compound & space group & system & method & remark & result \\
\hline
amorphous indium gallium oxide (In:Ga = 2:1 in atomic ratio) with interstitial hydrogen & - & charge +1, hydroxyl O bonded to In at 2.09, 2.14 and 2.55 Å, next O at 1.8 Å from H & r2SCAN meta-GGA & a learned potential made the glass; this method's wavenumbers just missed their lab check & ω(O-H), harmonic stretch 3223 cm^-1; O–H bond distance 0.992 angstrom; Bader charge of the hydrogen atom 0.62 e \\
amorphous Ga-Zn-O with Ga:Zn = 5:1 & - & O atom (bonded to 3 Ga; 3.54 Å from the defect) at an O vacancy holding one H (charge -1; as H on metal; the missing O was bonded to 3 Ga; nearest metals Ga at 1.5 Å, Ga at 1.7 Å, Ga at 2.1 Å, Ga at 3.2 Å and Ga at 3.4 Å) & r2SCAN meta-GGA & such values missed their lab check; a learned potential made the glass; metals trap two of the electrons, and in HSE06 such forms are almost never as stable as charge +1 & ¹⁷O quadrupole coupling C_Q (eQV_zz/h) 6.29 MHz; EFG asymmetry parameter η 0.23 \\
CHF$_3$ on an initially clean, non-crystalline InGaZnO$_4$ surface & - & undissociated, 0.86 molecules/nm² & ωB97M-V//r2SCAN+rVV10 & not checked against measurements; one small patch, and a learned potential made the glass & E$_{ads}$ (negative for stable adsorption) -0.74 eV \\
transition state in the aqueous oxidation of the Ge-H bond of GeH(GeH3)2-H (a cluster model of germanium) by H2O2 with F⁻ & - & 3 further explicit waters, etchant at 1 mol/L, its parts already together, one-step oxidation; at this point: Ge-O forms, H-O forms, Ge-H breaks, O-O breaks and H transfer & ωB97M-V/SMD//B3LYP-D4 & probably too high, as this functional overestimates saddles with a long O-O bond & Ge(central)–H(leaving) Wiberg index 0.62; net atomic charge of the germanium centre from intrinsic atomic orbitals 0.19 e; IAO charge q(H) of the leaving atom 0.05 e; Wiberg bond order of the Ge–O bond being formed 0.13 \\
the gas-phase silylation Cu(P(CH3)3)(acac) + SiH4 → Cu(P(CH3)3)(SiH3) + Hacac & - & Hacac: acetylacetone (enol), acac: acetylacetonate & ωB97M-V//ωB97X-D3(BJ) & - & Eckart tunnelling correction κ for the highest-energy TS at 100 °C 3.1; Eckart tunnelling correction κ for the highest-energy TS at 200 °C 2; Eckart tunnelling correction κ for the highest-energy TS at 300 °C 1.6; Eckart tunnelling correction κ for the highest-energy TS at 400 °C 1.4 \\
diamond cubic Si & Fd$\bar{3}$m & nickel on a lattice site (NiSi), total magnetic moment 0 μB for q = 0 and 1 μB for q = -1 & DD-r2SCAN & the spin is unsure; such values missed their lab check & classical (Franck-Condon) emission energy for radiative electron capture at charge 0 0.39 eV; Franck-Condon photoionization energy for electron release from charge -1 0.67 eV; vertical photoluminescence energy for hole capture at charge -1 0.48 eV; vertical excitation energy from the VBM to the defect level, initial charge state 0 0.76 eV \\
β-Si3N4(0001) with 6.0 NH2 and 6.0 NH per nm² & - & etch step (*N)2(*NH)Si(OH) + HF(g) + H2O(g) → (*N)2(*NH)SiF + H2O(g) + H2O(g) (HF replacing OH, with H2O as the proton's relay), 1.50 nm² cell & transition-state theory on rev-vdW-DF2//r2SCAN+rVV10 & r2SCAN+rVV10 missed its lab check on barriers; a higher saddle may lie on the way & log10 of the forward rate constant (s⁻¹) at 25 °C, starting from the adsorbed reactant -15.1; log10 of the forward rate constant (s⁻¹) at 250 °C, starting from the adsorbed reactant -3.7; log10 of the forward rate constant (s⁻¹) at 600 °C, starting from the adsorbed reactant 2.3 \\
gas-phase reaction NbCl5 + H2 → NbHCl4 + HCl & - & - & transition-state theory on ωB97M-V//PBE0-D3(BJ) & not checked against measurements & log10 of the reaction frequency per molecule (s⁻¹) in 100 Pa of co-reactant at 200 °C -7.9; log10 of the reaction frequency per molecule (s⁻¹) in 100 Pa of co-reactant at 300 °C -5.8; log10 of the reaction frequency per molecule (s⁻¹) in 100 Pa of co-reactant at 400 °C -4.3 \\
GaN & P63mc & ordered alloy with Sc on 1 of 2 Ga sites, wurtzite structure, neutral GaScN2 cell of symmetry P3m1, Sc fills whole (0001) planes, in tension along [0001], other stresses relaxed & HSE06 on r2SCAN geometries & not checked against measurements; earlier instabilities weren't tested & ideal tensile strength estimated at the r2SCAN peak strain 27.9 GPa \\
gas-phase dissociative ionization e⁻ + GeH3(SMe) → GeH2(SMe) + H⁺ + 2 e⁻ & - & - & B2GP-PLYP-D3(BJ)//ωB97X-D3(BJ) & not checked against measurements & thermodynamic threshold energy at 0 K 16.93 eV \\
wurtzite ZnO & P63mc & Pt on Zn's site & DD-RSH-CAM & - & highest stable defect charge state 3 e; q$_{min}$ (lowest stable charge state) -1 e \\
an isolated pair of neutral Ca and Te atoms & - & lowest electronic state found, spin-unrestricted & scalar-relativistic r2SCAN & - & number of excess majority-spin electrons at a distance of 0.6 Å 2; number of excess majority-spin electrons at a distance of 0.7 Å 2; number of excess majority-spin electrons at a distance of 0.8 Å 2; number of excess majority-spin electrons at a distance of 0.9 Å 2; number of excess majority-spin electrons at a distance of 1 Å 2; number of excess majority-spin electrons at a distance of 1.1 Å 2 \\
substrate-free Hf$_{0.5}$Zr$_{0.5}$O$_2$ film 6 cation layers thick, cut parallel to the (001) plane of the tetragonal P42/nmc crystal & - & orientation referred to a 3.6 Å × 3.6 Å × 5.2 Å cell, cation planes alternately Hf and Zr, 2 surface O replaced 1:1 with NH per 26 Å² on each face & HSE06 on r2SCAN+rVV10 geometries & not checked against measurements; it may have no barrier to the lower form; sensitive to the arrangement of H; only metastable; the k-mesh can miss a band edge & mean IE of the two faces 5.01 eV; electron affinity χ (two-surface average) 1.36 eV; calculated E$_g$ (counting any surface states) 3.65 eV \\
gas-phase reaction AlCl2(NEt2) → AlHCl2 + EtN=CHMe & - & - & PBE0-D3(BJ) & not checked against measurements; the saddle lies below the separated products & enthalpy of activation at 298 K (one step) 133.1 kJ/mol; single-step entropy of the transition state relative to the reactants at 298 K and 1 bar -9 J/(mol K) \\
gas-phase reaction SiCl(CH3)3 + B(OH)(OSiH3)2 → Si(CH3)3(OB(OSiH3)2) + HCl & - & second reactant: a molecular model of boron's hydroxyl; surface modeled: silica & transition-state theory with Eckart tunneling on PBE0-D3(BJ)//ωB97X-D3(BJ) & not checked against measurements & log10 of the high-pressure-limit rate constant (cm³ molecule⁻¹ s⁻¹) at 100 °C -32.3; log10 of the high-pressure-limit rate constant (cm³ molecule⁻¹ s⁻¹) at 200 °C -28.7; log10 of the high-pressure-limit rate constant (cm³ molecule⁻¹ s⁻¹) at 300 °C -26.4; log10 of the high-pressure-limit rate constant (cm³ molecule⁻¹ s⁻¹) at 400 °C -24.8 \\
amorphous Ir65Si35 & - & melt-quenched, atoms at rest & LDA + Kubo-Greenwood on PBEsol geometries & the same calculation in r2SCAN missed its lab check on glasses; not fully relaxed; a learned potential made the glass & ρ$_{res}$ 202 μΩ-cm \\
Ir(111) slab, initially bare, with S surface coverage of 7.9 atoms per square nanometre & - & reaction H2S(g) → S(surface) + H2(g), 0.76 nm^2 surface supercell & rev-vdW-DF2//r2SCAN+rVV10 & r2SCAN+rVV10 missed its lab check & ΔE$_r$ averaged over coverage from 0 to this value -1.64 eV \\
Sc-substituted NiAl(110) (one Al replaced in the terminating Al/Ni plane) & - & - & RPBE on rescaled rev-vdW-DF2 geometries & the same calculation in rev-vdW-DF2 missed its lab check on pure metals & E$_{sub}$ (Sc replacing Al, solid Sc and Al as references) -0.22 eV; ΔE$_{seg}$ (this site minus the equivalent site at 4.2 Å depth) -0.79 eV \\
oxidative attack of HO$_2$⁻ on the Ge–H bond of the germanium model cluster Ge(GeH$_3$)$_2$F-H in water & - & reactants plus 3 explicit H2O, etchant conc. 1 M, multistep oxidative route & ωB97M-V/SMD//B3LYP-D4 & this method missed its lab check; probably too high, as this functional overestimates saddles with a long O-O bond & electronic energy of the second transition state relative to the separated reactants (H-O forms, Ge-H breaks, O-O breaks and H transfer) 54.4 kJ/mol \\
nitrogen–mercury neutral-atom pair in isolation & - & lowest-lying electronic state obtained & scalar-relativistic r2SCAN & - & highest occupied molecular orbital (HOMO) energy at r = 1.1 Å -5.06 eV; highest occupied molecular orbital (HOMO) energy at r = 1.2 Å -5.20 eV; highest occupied molecular orbital (HOMO) energy at r = 1.3 Å -5.30 eV; highest occupied molecular orbital (HOMO) energy at r = 1.4 Å -5.35 eV; highest occupied molecular orbital (HOMO) energy at r = 1.5 Å -5.33 eV; highest occupied molecular orbital (HOMO) energy at r = 1.6 Å -5.27 eV \\
amorphous In$_2$O$_3$ & - & In atom (bonded to 6 O at 2.08 to 2.26 Å), pristine, quenched model 4 & r2SCAN meta-GGA & such values missed their lab check, which had only other elements; a learned potential made the glass & ¹¹⁵In NQCC (C_Q) -107 MHz; EFG asymmetry parameter η 0.71 \\
[Ru(C$_6$H$_4$O$_2$)(OH)(H$_2$O)$_3$] in aqueous solution & - & octahedral, doublet, ligand bound by 2 phenolic O; ligand, in any protonation state: catecholate & ωB97M-V/SMD//B3LYP-D4 with no outer waters & - & energy of the highest occupied molecular orbital -7.308 eV; energy of the lowest unoccupied molecular orbital (which may be diffuse) 0.047 eV; ΔG$_{solv}$ (implicit solvent) -194.3 kJ/mol; dipole moment 14.32 D \\
hydroxylated monoclinic ZrO2(-111), with 4.5 bridging OH per nm² & - & reaction Ru(EtCp)2 → Ru(EtCp)* + EtCp* (Ru(EtCp)2 = bis(ethylcyclopentadienyl)ruthenium), 1.33 nm² cell, gas at 10 Pa & transition-state theory on ωB97M-V//r2SCAN+rVV10 & r2SCAN+rVV10 missed its lab check on sticking probabilities; the product can fall back, so it assumes a further step that takes 1 s; the saddle may be that of another motion; with estimated vibrations & log10(net TOF / s⁻¹) at 150 °C, without competing reactions -25.4; log10(net TOF / s⁻¹) at 250 °C, without competing reactions -23.4; log10(net TOF / s⁻¹) at 350 °C, without competing reactions -22.0; log10(net TOF / s⁻¹) at 450 °C, without competing reactions -21.0 \\
amorphous SiO2 with 4.1 OH per nm² & - & reaction [C4H9O3P]H* + Hf(MeCp)2Me(OMe) → [C4H9O3P]Hf(MeCp)2(OMe)* + CH4 (Hf(MeCp)2Me(OMe) = methoxo(methyl)bis(methylcyclopentadienyl)hafnium) at a full inhibitor layer of butylphosphonic acid (bound by BuPO3H2 + OH* → PC4H10O3* + H2O; 3.4 per nm²), 1.45 nm² cell, gas at 10 Pa & transition-state theory on ωB97M-V//r2SCAN+rVV10 & not checked against measurements; from a constrained structure, not a true saddle; one patch of a glass that a learned potential made; the slab has a lower form; the top may be a constrained point on the way into the layer; with estimated vibrations & Arrhenius activation energy of the surface reaction starting from the adsorbed state at 250 °C 1.28 eV; lg(k/s⁻¹) for the reaction starting from the adsorbed state, 250 °C -1.1; log10 of the probability of reaction per gas-surface collision at 250 °C -10.9 \\